Computed values

- reaction ZrCp2Cl2* + H* → ZrCpCl2* + CpH* on Si-terminated ZrSi2(021) (axes c < a < b): r2SCAN+rVV10//rev-vdW-DF2 (remark: the same calculation in rev-vdW-DF2 missed its lab check; the barrier may be far too high, as the path may not begin at the reactant's lowest pose; DFT didn't follow the whole path) activation energy Ea (reference: reactants adsorbed separately) 1.65 eV